Computed values

| compound | case | theory | r(Re-F) at the TS, bond formed [Å] | Re-F separation at the saddle point (bond broken in the reaction) [Å] | lower-bound estimate of the imaginary harmonic frequency at the transition state [cm^-1] |
|---|---|---|---|---|---|
| Re(0001) + 3.8 F nm⁻² (terrace) | etch step *ReF4 + *F → ReF5(g) (the Re is an adatom, and takes F from the terrace), 1.05 nm^2 surface supercell | r2SCAN+rVV10 | 2.41 | 2.09 | 105 |